First-principles data

1. TiSi2(001) (Strukturbericht C54, clean surface), surface Ti atom (bonded to 8 Si, and to C of the adsorbate; level with the adsorbate-free surface's top heavy atom) beside reacted octafluorocyclobutane (split into F (on Ti), C4F5 (on Ti) and 2 × F (on Si and Ti)), adsorbate coverage of 0.64 per nm²: r²SCAN ΔSCF on r²SCAN+rVV10 geometries (remark: its lab check passed, but had no case like this; the thin slab distorts; the surface is metastable, as it has a lower form; its calibration, in a metal, may not carry over; other products may be lower) binding energy of the Ti 2p3/2 photoemission line (zero at the Fermi level, calibrated using one measured line) 453.92 eV
2. a-In–Ga–Zn–O with cation ratio In:Ga:Zn = 3:1:2, Zn atom (bonded to 5 O; 3.67 Å from the defect) at an O vacancy holding one H (charge +1; as H on metal; the missing O was bonded to 2 In and 1 Ga; nearest metals In at 2.0 Å, In at 2.4 Å, Ga at 2.4 Å, Ga at 3.2 Å and Zn at 3.5 Å): r²SCAN (remark: not checked against measurements; a learned potential made the glass; without the cell's charged background, about 0.2 eV higher per unit of positive charge; with the core hole its sign may differ) Zn 1s binding energy shift in the initial-state approximation, relative to the Zn mean in the pristine film 0.03 eV, Zn 1s binding energy shift in the initial-state approximation, relative to the same atom without the defect 0.00 eV
3. (2×1)-reconstructed Ge(100) surface with each dimer atom capped by a single H, etch step (*Ge)2(*GeH)GeH + HBr(g) → (*Ge)2(*GeH)GeBr + H2(g) (HBr replacing H), in-plane cell area of 1.28 nm²: RPBE//r²SCAN+rVV10 (remark: not checked against measurements) adsorption energy E_ads before reaction (negative = exothermic) 0.18 eV, energy of reaction for infinitely separated reactants and products -0.72 eV, reaction energy before product desorption (relative to isolated reactants) -0.59 eV, E_des of the gaseous product -0.13 eV
4. solid Fe(C5H4SiMe3)2 (C5H4SiMe3 has SMILES C[Si](C)(C)c1cc[cH-]c1), molecular crystal, space group P21/c, Z = 2 in the primitive cell: rev-vdW-DF2 average Fe-C bond distance 2.046 Å, shortest H···H contact between neighboring molecules 2.29 Å, nearest C–H distance between neighboring molecules 2.89 Å, shortest C···C contact between neighboring molecules 3.61 Å
5. bare (110) face of molybdenum, reaction Mo(CO)6 → Mo(CO)6* (between the inhibitors) at a full inhibitor layer of 2,2,6,6-tetramethyl-3,5-heptanedione (enol) (bound by Hthd → C11H19O2* + ½ H2; 1.3 per nm²), supercell area of 1.54 nm²: r²SCAN+rVV10 (remark: not checked against measurements; the top may be a constrained point on the way into the layer) apparent activation energy relative to the separated reactants -0.41 eV, E_TS − E_IS, with the adsorbed state as initial state (IS) 0.12 eV
6. gas-phase oxidative addition RhCp + SiH2Cl2 → Rh(SiH2Cl)CpCl: PBE0-D3(BJ)//ωB97X-D3(BJ) (remark: the same calculation in ωB97M-V missed its lab check on activation energies) enthalpy of the singlet transition state for step 2 of 2 relative to the separated reactants at 298 K -127.2 kJ mol⁻¹
7. zirconium silicate (space group I4_1/amd), P(Si) center, ground-state configuration in each charge state: r²SCAN (remark: not checked against measurements) charge-state +1 relaxation volume, Fermi level pinned to the valence band edge -1.7 Å3, relaxation volume at charge +1, Fermi level at the bottom of the conduction band 2.8 Å3, strain derivative of the defect formation energy, dE_f/dε, for biaxial tension in the (001) plane, q = +1, E_F at the VBM -8 meV/%, dE^f/dε under [100] uniaxial tension, charge state +1, E_F = E_V -4 meV/%
8. antipolar orthorhombic (Pbca) ZrO2 with Al on 3.12% of the cation sites and Ta on 3.12% of the cation sites, stress-free, one quasi-random Zr30AlTaO64 cell: r²SCAN+rVV10 (remark: not checked against measurements) E − E_Pca2_1 -7.8 meV per formula unit
9. gaseous ZrCl3(OEt)⁻, doublet, anion of: trichloro(ethoxo)zirconium: ωB97X-D3(BJ) zirconium–chlorine distance (centre to ligand) 2.456 Å, Zr–O interatomic distance 1.953 Å, smallest angle between two Zr–Cl bonds at the same Zr atom 96 deg, widest angle at zirconium between two Zr–Cl bonds 136 deg, minimum Cl-Zr-O angle 97 deg, maximum Cl–Zr–O valence angle 137 deg
10. Si(100) (2×1) reconstructed surface with every dimer atom capped by one H, MoOF4 adsorbed, supercell area of 1.18 nm²: transition-state theory on optB88-vdW//r²SCAN+rVV10 (remark: not checked against measurements; an electron probably moves on adsorption) E_a(molecular desorption, 250 °C) in the Arrhenius rate law 0.45 eV, log10 of the first-order rate constant for molecular desorption in s⁻¹ at 150 °C 10.9, log10 of the first-order rate constant for molecular desorption in s⁻¹ at 250 °C 11.9, log10 of the first-order rate constant for molecular desorption in s⁻¹ at 350 °C 12.6, log10 of the first-order rate constant for molecular desorption in s⁻¹ at 450 °C 13.1
11. amorphous InGaZnO4 quenched at 270 K/ps, O atom (neighbours In at 2.05 Å (which has 5 O), In at 2.08 Å (6 O), In at 2.12 Å (6 O); 3.73 Å from the defect) at an O vacancy (charge 0; the missing O was bonded to 2 In and 1 Ga; nearest metals Ga at 1.1 Å, In at 2.0 Å, In at 3.0 Å, Zn at 3.2 Å and In at 3.6 Å): r²SCAN (remark: not checked against measurements; a learned potential made the glass; includes a lasting rearrangement of the glass; with the core hole its sign may differ) O 1s binding energy shift in the initial-state approximation, relative to the O mean in the pristine film -0.50 eV, O 1s binding energy shift in the initial-state approximation, relative to the same atom without the defect -1.13 eV
12. monoclinic gallium oxide, Ca(Ga) center, Ga_oct site, q = -1, 1×10²⁰ defects cm⁻³, T = 300 K, RTA without phonon-electron scattering: PBEsol (partly with r²SCAN force constants) + T-matrix and Boltzmann transport (remark: the same calculation in r2SCAN missed its lab check on dopants that give free carriers; the defect's scattering is probably a little low) cut-off frequency below which phonon modes account for 50% of the lattice heat conduction 2.1 THz, phonon mean free path at 50% cumulative thermal conductivity 71 nm
13. COD overlayer on Ir(211), 1.09 nm² cell, cod: 1,5-cyclooctadiene: optB88-vdW//rev-vdW-DF2 (remark: not checked against measurements) E_ads per adsorbate at 0.9 nm⁻² (average, negative = bound) -3.17 eV, E_ads per adsorbate at 1.8 nm⁻² (average, negative = bound) -2.93 eV, E_ads per adsorbate at 2.7 nm⁻² (average, negative = bound) -2.43 eV
14. aqueous oxidation of the Si-C bond of Si(OH)3-CH3 (a cluster model of a low-k organosilicate) by peracetic acid, stepwise oxidation mechanism, 3 additional explicit waters, etchant concentration 1 mol/L: r²SCAN-D4/SMD//B3LYP-D4 (remark: this method missed its lab check) free energy of activation ΔG_act (25 °C, max. rise from reactants or any prior minimum) 97.0 kJ mol⁻¹, lg(k/s⁻¹) per bond from Eyring theory at 25 °C and c(etchant) = 1 mol/L -4.2
15. gas-phase negative ion formation via e⁻ + B2(OH)4 → HOB(OH)B(O)OH⁻ + H, parent molecule: tetrahydroxydiboron: ωB97M-V//ωB97X-D3(BJ) (remark: not checked against measurements) thermochemical onset at 0 K 1.59 eV
16. NH2/NH-terminated β-Si3N4(0001) with 6.0 NH2 nm⁻² and 6.0 NH nm⁻², Cl atom (in Cl2H2NZr; bonded to Zr; accepting an H bond from N; Cl-Zr 2.56 Å) of the adsorbed product of the step N-ZrCl3* + NH3 → N-ZrCl2(NH2)* + HCl (earlier: ZrCl4 binds at N-H and loses Cl as HCl), adsorbate coverage of 0.67 per nm²: r²SCAN+rVV10 (remark: the product may have lower forms) H···A hydrogen-bond length (accepted from N) 2.37 Å, height h above the top non-H atom of the adsorbate-free slab 2.5 Å
17. dissociation of adsorbed AlH3(N(CH3)3) into adsorbed AlH3 and adsorbed N(CH3)3 on Al-terminated Al3Ti(110): rev-vdW-DF2 (remark: this method missed its lab check) forward activation barrier from the adsorbed reactant 0.57 eV, TS energy vs. gas-phase reactant -0.89 eV
18. neutral Ne atom interacting with a neutral Fe atom in vacuum, lowest state found, referenced to the free atoms: scalar-relativistic r²SCAN (remark: not checked against measurements) E_int at R = 0.15 Å 9013.9 eV, E_int at R = 0.2 Å 5120.5 eV, E_int at R = 0.25 Å 3197.9 eV, E_int at R = 0.3 Å 2152.5 eV, E_int at R = 0.35 Å 1499.0 eV, E_int at R = 0.4 Å 1030.0 eV
19. bixbyite indium oxide, (O(i)–Si(In)) defect complex, charge +2, spin 1/2, on the In site with 6 O at a mean 2.19 Å, about C1 symmetry, nucleus: In with 6 O at 2.10 to 2.31 Å, 3.22 Å from the atom with the most spin: PBEsol on HSE06 geometries (remark: the isotropic part lacks core polarization) ¹¹⁵In isotropic hyperfine constant -24.5 MHz, ¹¹⁵In anisotropic HF coupling A_aniso (A∥ = A_iso + 2A_aniso) 2.40 MHz
20. aqueous conversion of [Co(NO3)2(H2O)3] (distorted pentagonal bipyramidal, quartet, ligand bound by 4 O) to [Co(NO3)2(H2O)3] (octahedral, quartet, ligand bound by 3 O), ligand, in any protonation state: nitrate: PBE0-D3(BJ)/SMD//B3LYP-D4 with no outer waters (remark: not checked against measurements) standard-state Gibbs free energy change (25 °C) -0.8 kJ mol⁻¹
21. HBr adsorbed on hydroxylated hexagonal La2O3(0001), with 10.0 OH per nm², coverage 0.83 per nm², reacted: split into Br (on La) and H (on O), 1 Br-H bond opened: r²SCAN+rVV10 (remark: not checked against measurements; one of several forms of this termination; the surface is metastable, as it has a lower form; other products may be lower) reactive adsorption energy relative to the gas-phase molecule (negative = exothermic) -2.41 eV
22. CHCO* → CHC* + O* on Ru(10-11): rev-vdW-DF2 (remark: not checked against measurements) ΔE of reaction with adsorbates at infinite separation -0.94 eV
23. CH3C(CH2)N adsorbed on the Co/Si-terminated CoSi(100) surface: optB88-vdW//rev-vdW-DF2 (remark: the same calculation in rev-vdW-DF2 missed its lab check) formation energy E_f with respect to gaseous CH4, NH3 and H2 2.46 eV
24. rutile TiO2 with 1 Si for Ti in 8 formula units, (101) film clamped to the lattice of SnO2, space group P1, the ideal rutile cell's axes, single domain at 0 K and fixed strain: GGA-PBEsol (remark: the same calculation in r2SCAN+rVV10 missed its lab check; the cell is polar, so this may be a frozen ferroelectric's response; r2SCAN+rVV10 missed a lab check of how strain shifts anatase's soft mode; undoped rutile TiO2 comes out much too soft) induced OOP polarization at 1 MV/cm (dielectrically softer sense) 4.47 μC/cm2, energy-storage density W at 1 MV/cm normal to the film in the softer sense 2.23 J/cm³